First-principles data

formula  system  theory  remark  minimum log10 ratio of the uptake rate on Cu(111) to that on SiOCH at 150 °C  minimum log10 ratio of the uptake rate on Cu(111) to that on SiOCH at 250 °C  upper limit of log10 of the uptake rate on Cu(111) over that on SiOCH at 150 °C  upper limit of log10 of the uptake rate on Cu(111) over that on SiOCH at 250 °C
bare Cu(111) versus methylated amorphous SiO2 (a model of SiOCH), with 2.8 Si-CH3 and 1.4 OH per nm²  initial uptake of AlCl3 after the inhibitor butanethiol (100 Pa; a layer with a one-molecule gap in each cell wherever it stays), precursor at 10 Pa  transition-state theory on r²SCAN+rVV10 (no better than guessing on published processes)  this method missed its lab check on sticking probabilities; first steps on ideal surfaces, not a film's selectivity; one patch of a glass that a learned potential made; the limits are for a further step that takes 1 s or no time; the slab may have a lower form; this approach missed its lab check on selectivity; uptake on Cu(111) is rough  -5.2  -7.3  -2.1  -2.5